We ran DFT (PBEsol) on the (11-20) surface of HCdOCl in P63mc (9.1 Å film) and found that its surface energy is 0.42 J/m².

When a P_N center (site 3 of 3) in Zr₆CN₅ in P2/m (1/10 substitution) is calculated with DFT (r2SCAN), the lattice constant a is 5.736 Å, the lattice constant b is 3.309 Å, the lattice constant c is 8.072 Å, the mean distance from the doped site to its 6 nearest neighbours is 2.466 Å and the change in volume per atom is 4.250 %.

When a nanosheet of Al₂BN₃ is calculated with PET-MAD-S 1.6 (machine-learned potential), the highest zone-centre vibration of the computed cell is 1170 cm⁻¹.

We ran DFT (PBEsol) on a Ti_W center in Mo₃WC₄ in Imm2 (1/4 substitution) and found that its lattice constant a is 2.895 Å, its lattice constant b is 11.23 Å, its lattice constant c is 5.014 Å, its mean distance from the doped site to its 6 nearest neighbours is 2.204 Å and its change in volume per atom is -0.013 %.

When BiSbSeTe₂ in Pm is calculated with PBE+D3(BJ), the lattice constant a is 7.336 Å, the lattice constant b is 4.252 Å, the lattice constant c is 10.17 Å and the β of the conventional cell is 103.1 °.

We ran PET-OMAD-S (machine-learned potential) on Al₂Ga₂InAs₅ in I4̄m2 (remark: without LO-TO splitting) and found that its highest zone-center phonon frequency is 369 cm⁻¹.

We ran DFT (r2SCAN) on the (10-11) surface of NaIn2 in P6/mmm (5.5 Å film) and found that its work function is 3.43 eV.

We ran PBE+D3(BJ) on the (11-20) surface of wurtzite CuCl in P63mc (5.6 Å film) (remark: doubtful: it includes the strain energy of another functional's geometry) and found that its surface energy is 0.14 J/m².

We ran r²SCAN+SOC on WGeSi in I4mm and found that its density of states within about 0.4 eV of the Fermi level is 0.150 states/eV per atom.

We ran PET-MAD-S 1.6+D3(BJ) (machine-learned potential) on In₃TeSeS in Cm (remark: without LO-TO splitting) and found that its highest zone-center phonon frequency is 297 cm⁻¹.

We ran hybrid DFT (HSE06) on SrTe₂O₆ in Cmcm and found that its calculated band gap is 3.26 eV.

When a P_S center (site 1 of 4) in Mo₃NbS₈ in Pmm2 (1/16 substitution) is calculated with PBE+D3(BJ), the substitution energy is 1.93 eV.

When Ta substituting for W (site 3 of 3) in W3MoO12 in P4mm (1 in 6) is calculated with DFT (PBEsol), the lattice constant a is 5.328 Å, the lattice constant c is 7.911 Å, the mean distance from the doped site to its 5 nearest neighbours is 1.927 Å and the change in volume per atom is 0.954 %.

When a (010) slab of TiTaO₄ in Cmmm (3.4 Å thin film) is calculated with DFT (PBE), the ionization potential is 5.53 eV.

We ran HSE06@PBE on Ga₃P₂As in I4̄m2 and found that its calculated band gap is 2.10 eV.

When the (11-20) surface of Sn2CGe in P3m1 (5.9 Å film) is calculated with DFT (PBE) (remark: doubtful), the density of states within about 0.2 eV of the Fermi level is 0.286 states/eV per atom.

We ran DFT (r2SCAN) on a (112̄0) slab of NbLiO₂ in P6₃/mmc (5.8 Å thin film) and found that its electron affinity is 2.55 eV.

We ran hybrid DFT (HSE06) on a sheet of CrOCl in Pmmn (1 layer) and found that its largest spin moment on one atom is 2.910 μB.

We ran DFT (r2SCAN) on a (100) slab of Ga₂AsCl in Pmn2₁ (8.0 Å thin film) (remark: doubtful: it includes the strain energy of another functional's geometry) and found that its surface energy is 0.11 J/m².

When the (11-20) surface of CaMn2P2 in P-3m1 (3.7 Å film) is calculated with DFT (PBEsol), the surface energy is 1.36 J/m².

When TiHfO₄ in I4₁/a is calculated with r²SCAN+SOC, the volume is 10.6 Å³ per atom.

We ran DFT (r2SCAN) on VTi₃O₈ in Cm (remark: doubtful: the gap is so narrow that the bands may be inverted) and found that its hole mass (harmonic mean over directions) is 2.951 m_e.

When a (001) slab of Ge₆Si in C2/m (9.2-Å-thick slab passivated with hydrogen) is calculated with DFT (PBE), the ionization potential is 4.39 eV.

When MnFeNi in I4mm is calculated with SevenNet-l3i5 (machine-learned potential), the elastic constant C44 is 161.9 GPa.